{"formula": "Sr2AuZnSn2", "sg": "P-6m2", "xc": "DFT-r2SCAN", "Au–Sn nearest-neighbor distance [angstrom]": 2.67, "Zn–Sn nearest-neighbor distance [angstrom]": 2.67, "Sr–Au nearest-neighbor distance [angstrom]": 3.52}
{"formula": "Rh5Zn4Al", "sg": "P4/mmm", "xc": "DFT-r2SCAN", "Rh–Al nearest-neighbor distance [angstrom]": 2.56, "Rh–Zn nearest-neighbor distance [angstrom]": 2.57}